DFT results

reaction Co(CH$_{2}$CHCH$_{2}$)(CO)$_{3}$* → Co(CO)$_{3}$* + CH$_{2}$CHCH$_{2}$* on Co/Si-terminated CoSi(100) precovered with 2.6 N(CH$_{3}$)$_{2}$ per nm², 1.56 nm² cell | harmonic transition-state theory on RPBE//rev-vdW-DF2 (remark: an adsorbed state may be short-lived; the path may rise further; only an estimate, as no saddle converged; may be too fast, as any rise to the separated fragments isn't counted; further bonds break past the saddle; the reactant is unbound in this method, so this means little) | log10 of the rate constant of the forward reaction in s⁻¹ at 200 °C 9.5 | log10 of the rate constant of the forward reaction in s⁻¹ at 300 °C 10.2 | log10 of the rate constant of the forward reaction in s⁻¹ at 400 °C 10.8
the reaction CH3CH2I* → C2H5* + I* on Ru(0001) precovered with 5.9 CH3 per nm², 1.02 nm² cell | harmonic transition-state theory on r2SCAN+rVV10//rev-vdW-DF2 (remark: the same calculation in rev-vdW-DF2 missed its lab check on clean surfaces' barriers) | log10 of the rate constant of the forward reaction in s⁻¹ at 200 °C 13.0 | log10 of the rate constant of the forward reaction in s⁻¹ at 300 °C 13.1 | log10 of the rate constant of the forward reaction in s⁻¹ at 400 °C 13.1 | log₁₀(k_−1/s⁻¹), reverse step, per site with θ = 1 for each reacting adsorbate, T = 300 °C -1.7
the reaction Rh(acac)(cod)* + O* → Rh(cod)* + CH3C(O)2CHC(CH3)O* on Rh(211) precovered with 7.9 O per nm², 1.78 nm² cell, acac: acetylacetonate, cod: 1,5-cyclooctadiene | harmonic transition-state theory on rev-vdW-DF2 (remark: this method missed its lab check on clean surfaces' barriers; the surface itself rearranges; the layer rearranges into a higher form than its reference, and a lower one may exist; only an estimate, as no saddle converged; may be too fast, as any rise to the separated fragments isn't counted) | log₁₀(k$_{1}$/s⁻¹), forward step, per site with θ = 1 for each adsorbed reactant, T = 200 °C -3.7 | log₁₀(k$_{1}$/s⁻¹), forward step, per site with θ = 1 for each adsorbed reactant, T = 300 °C -0.8 | log₁₀(k$_{1}$/s⁻¹), forward step, per site with θ = 1 for each adsorbed reactant, T = 400 °C 1.3
reaction Al(CH3)2Cl* → Al(CH3)Cl* + CH3* on Al-terminated θ-CuAl2(001) precovered with 1.1 iPr-amd per nm², 1.83 nm² cell, iPr-amd: N,N'-diisopropylacetamidinate | harmonic transition-state theory on rev-vdW-DF2 (remark: this method missed its lab check on clean surfaces' barriers; may be too fast, as any rise to the separated fragments isn't counted) | log10 of the rate constant of the forward reaction in s⁻¹ at 200 °C 6.2 | log10 of the rate constant of the forward reaction in s⁻¹ at 300 °C 7.1 | log10 of the rate constant of the forward reaction in s⁻¹ at 400 °C 7.7 | log10 of the reactive sticking probability at 300 °C, assuming no blocking by the layer 0.0
the reaction Mo(CH2CHCH2)4* → Mo(CH2CHCH2)3(CH2CHCH)* + H* on Mo(110) precovered with 11.4 H per nm², 1.75 nm² cell | harmonic transition-state theory on RPBE//rev-vdW-DF2 (remark: may be too fast, as any rise to the separated fragments isn't counted; the reactant is unbound in this method, so this means little) | log10 of the rate constant of the forward reaction in s⁻¹ at 200 °C 8.2 | log10 of the rate constant of the forward reaction in s⁻¹ at 300 °C 8.9 | log10 of the rate constant of the forward reaction in s⁻¹ at 400 °C 9.4
the reaction CHNH2* → CHNH* + H* on Si-terminated Mo5Si3(110) | harmonic transition-state theory on rev-vdW-DF2 (remark: this method missed its lab check on barriers) | log10 of the rate constant of the forward reaction in s⁻¹ at 200 °C 2.5 | log10 of the rate constant of the forward reaction in s⁻¹ at 300 °C 4.4 | log10 of the rate constant of the forward reaction in s⁻¹ at 400 °C 5.8 | log₁₀(k_−1/s⁻¹), reverse step, per site with θ = 1 for each reacting adsorbate, T = 300 °C -0.6
the reaction SiH3Cl* → SiH2Cl* + H* on Ni/Si-terminated NiSi(111) precovered with 1.9 dmap per nm², 1.54 nm² cell, dmap: 1-dimethylamino-2-propoxide | harmonic transition-state theory on rev-vdW-DF2 (remark: this method missed its lab check on clean surfaces' barriers; the layer has a lower arrangement that the search missed) | log10 of the rate constant of the forward reaction in s⁻¹ at 200 °C 11.4 | log10 of the rate constant of the forward reaction in s⁻¹ at 300 °C 11.6 | log10 of the rate constant of the forward reaction in s⁻¹ at 400 °C 11.8 | log10 of the reactive sticking probability at 300 °C, assuming no blocking by the layer -0.1
dissociation of adsorbed Al(acac)(CH$_{3}$)$_{2}$ into adsorbed Al(acac)(CH$_{3}$) and CH$_{3}$ on Pt(111), acac: acetylacetonate | harmonic transition-state theory on optB88-vdW//rev-vdW-DF2 (remark: the same calculation in rev-vdW-DF2 missed its lab check on barriers; a bond is so stretched that an adsorbate may be little more than its pieces) | log10 of the rate constant of the forward reaction in s⁻¹ at 200 °C 11.1 | log10 of the rate constant of the forward reaction in s⁻¹ at 300 °C 11.6 | log10 of the rate constant of the forward reaction in s⁻¹ at 400 °C 11.9
step ZrF4* + AlCl2* → AlCl2F* + ZrF3* on ZrAl3(110) (D0_23 structure, Al-terminated) | harmonic transition-state theory on rev-vdW-DF2 (remark: this method missed its lab check on barriers) | log₁₀(k$_{1}$/s⁻¹), forward step, per site with θ = 1 for each adsorbed reactant, T = 200 °C 5.6 | log₁₀(k$_{1}$/s⁻¹), forward step, per site with θ = 1 for each adsorbed reactant, T = 300 °C 6.9 | log₁₀(k$_{1}$/s⁻¹), forward step, per site with θ = 1 for each adsorbed reactant, T = 400 °C 7.8 | log₁₀(k_−1/s⁻¹), reverse step, per site with θ = 1 for each reacting adsorbate, T = 300 °C 10.8
the reaction N2H4* → 2 NH2* on Ir(111) precovered with 2.9 CH2CHCH2 per nm², 1.03 nm² cell | harmonic transition-state theory on optB88-vdW//rev-vdW-DF2 (remark: the same calculation in rev-vdW-DF2 missed its lab check on clean surfaces' barriers; the layer rearranges into a higher form than its reference, and a lower one may exist) | log10 of the rate constant of the forward reaction in s⁻¹ at 200 °C 10.4 | log10 of the rate constant of the forward reaction in s⁻¹ at 300 °C 10.7 | log10 of the rate constant of the forward reaction in s⁻¹ at 400 °C 10.9 | log₁₀(k_−1/s⁻¹), reverse step, per site with θ = 1 for each reacting adsorbate, T = 300 °C 0.0
C$_{2}$H$_{6}$_ads → C$_{2}$H$_{5}$_ads + H_ads on aluminum-terminated Ni$_{2}$Al$_{3}$(10$\bar{1}$1) | harmonic transition-state theory on r2SCAN+rVV10//rev-vdW-DF2 (remark: the same calculation in rev-vdW-DF2 missed its lab check on barriers) | log10 of the rate constant of the forward reaction in s⁻¹ at 200 °C 0.8 | log10 of the rate constant of the forward reaction in s⁻¹ at 300 °C 2.6 | log10 of the rate constant of the forward reaction in s⁻¹ at 400 °C 3.8 | log₁₀(k_−1/s⁻¹), reverse step, per site with θ = 1 for each reacting adsorbate, T = 300 °C -1.2 | log10 of the reactive sticking coefficient at 300 °C -9.2
reaction Al(CH3)3* → Al(CH3)2* + CH3* on Al-terminated RuAl(100) precovered with 1.9 dmbd per nm², 1.61 nm² cell, dmbd: 2,3-dimethylbutadiene | harmonic transition-state theory on optB88-vdW//rev-vdW-DF2 (remark: the same calculation in rev-vdW-DF2 missed its lab check on clean surfaces' barriers) | log10 of the rate constant of the forward reaction in s⁻¹ at 200 °C 1.9 | log10 of the rate constant of the forward reaction in s⁻¹ at 300 °C 3.9 | log10 of the rate constant of the forward reaction in s⁻¹ at 400 °C 5.3 | log10 of the reactive sticking probability at 300 °C, assuming no blocking by the layer -5.7